DFT results

hexagonal PtCa₆As₂ in P6̄2m, No. 189 by r2SCAN+rVV10 → DOS at EF with SOC 0.45 per eV per atom
tetragonal AuLa₂O₄ in I4/mmm, No. 139 by DFT (r2SCAN) → DOS at EF with SOC 0.06 per eV per atom
tetragonal Ag₅HfMg₄ in P4/mmm, No. 123 by DFT (r2SCAN) → DOS at EF with SOC 0.37 per eV per atom
tetragonal InAu₅La in I4̄m2, No. 119 by DFT (r2SCAN) → DOS at EF with SOC 0.45 per eV per atom
L10 NiPt in P4/mmm by DFT (r2SCAN) → DOS at EF with SOC 1.00 per eV per atom, E_coh (SOC) 4.98 eV atom⁻¹
ScZr3Ir4 in Pmmm by DFT (r2SCAN) → DOS at EF with SOC 0.74 per eV per atom, E_coh (SOC) 6.70 eV atom⁻¹
SrPtGa4 in Cmcm by DFT (r2SCAN) → DOS at EF with SOC 0.28 per eV per atom
orthorhombic ordered Hf₀.₅Zr₀.₅Si in Pmc2₁, No. 26 by DFT (r2SCAN) → DOS at EF with SOC 0.20 per eV per atom, E_coh (SOC) 6.14 eV atom⁻¹
cubic SnPtPdY in F4̄3m, No. 216 by DFT (r2SCAN) → DOS at EF with SOC 0.44 per eV per atom
cubic Zn₂PtCr in Fm3̄m, No. 225 by DFT (r2SCAN) → DOS at EF with SOC 0.22 per eV per atom, E_coh (SOC) 3.27 eV atom⁻¹
trigonal Pt₂MgLaGe₂ in P3̄m1, No. 164 by DFT (r2SCAN) → DOS at EF with SOC 0.45 per eV per atom
trigonal Zn₂Au₂MgY in P3̄m1, No. 164 by DFT (r2SCAN) → DOS at EF with SOC 0.42 per eV per atom